Simulation summary

| compound | symmetry | theory | result |
|---|---|---|---|
| Ti3SiC | Cmcm | r²SCAN | mean imaginary dielectric constant ε₂ due to interband transitions at wavelengths of 800 to 2500 nm 22 |
| BeAg2SiO4 | #29 | r²SCAN with spin–orbit coupling | valence-band spin splitting 0.00 meV; conduction band spin-splitting energy 0.00 meV |
| RhLaSi | #62 | r²SCAN | reflectance at 450 nm 51 %; reflectance at 550 nm 50 %; reflectance at 633 nm 44 %; reflectance at 650 nm 44 % |
| Ga6Y2Sr | #191 | r²SCAN | electronic density of states at the Fermi level N(EF) 0.39 per eV per atom |